At the HSE06 hybrid DFT level, an N vacancy with added S near the interface of SiO2 on the polar faces of GaN (1.3 Å into the GaN from interface 1, the Ga face, (0001), of GaN against SiO2) (remark: one site in one model; this method missed its lab check) shows an isotropic Ga-69 hyperfine coupling of the atom with the most spin (charge state 0) of 4554.2 MHz. At the HSE06 hybrid DFT level, an N vacancy with added H near the interface of Si3N4 on the polar faces of GaN (1.4 Å into the GaN from interface 1, the Ga face, (0001), of GaN against Si3N4) (remark: one site in one model; the passivant doesn't stay bonded at the defect; the defect moves or rebonds away from this site; its depth differs with its charge; this method missed its lab check) shows an isotropic Ga-69 hyperfine coupling of the atom with the most spin (charge state +1) of 1990.5 MHz.